crystal & symmetry & case & method & remark & result \\
\hline
PdPtAs4 & P2_1/c, #14 & (001) surface, 9.0 Å thin film & DFT (PBEsol) & - & N(E) within ~0.2 eV of EF 0.422 states/eV per atom \\
CoGa5 & I4/mcm, #140 & - & DFT (r2SCAN) & - & N(E) within ~0.4 eV of EF 0.327 states/eV per atom \\
Heusler Rh2NiSn & - & Rh-site Ag, site fraction 1/16 & DFT (PBEsol) & doubtful: the average over energy may be far from the value at the Fermi level itself, and can even change the other way & spin polarisation of the electronic states near the Fermi level -36.62 % \\
TaIrSi & Pnma & V substituting for Ta, 1 in 8 & r2SCAN+SOC & doubtful: it includes the strain energy of another functional's geometry & ΔE_sub 0.6 eV \\
copper(I) tetracyanoborate (CuBC4N4) & P-43m, #215 & C-site Ni, site fraction 1/16 & hybrid DFT (HSE06) & - & lattice parameter a 5.445 angstrom; mean dopant–nearest-neighbour distance 1.617 angstrom; volumetric strain based on volume per atom 0.234 % \\
ordered GaP0.25As0.5Sb0.25 & Pm, #6 & As-site Si (site 1 of 2), site fraction 1/8 & DFT (r2SCAN) & doubtful & ΔE_sub 1.3 eV \\
Ni3Au2CuSn6 & P-3m1 & (10-10) surface, 7.0 Å film & PET-OMat-S (machine-learned potential) & - & specific surface energy 0.8 J m⁻² \\
Ni5Hg & Cmmm, #65 & - & SevenNet-0 (machine-learned potential) & - & V/N 12 Å³/atom \\